{"formula": "a-Al₂O₃ with a surface OH coverage of 7.2 per nm²", "case": "reaction MoCl5 → MoCl4* + Cl* at a full inhibitor layer of phenylphosphonic acid (bound by PhPO3H2 + OH* → PC6H6O3* + H2O; 3.6 per nm²), 1.11 nm² periodic slab model", "xc": "r²SCAN+rVV10", "remark": "an unconfirmed saddle; one patch of a glass that a learned potential made; the slab has a lower form", "net Bader charge of the reacting Al atom at the TS [e]": 2.59, "net Bader charge of the reacting O atom at the TS [e]": -1.39, "net Bader charge of the reacting Mo atom at the TS [e]": 2.08, "net Bader charge of the reacting Cl atom at the TS [e]": -0.53}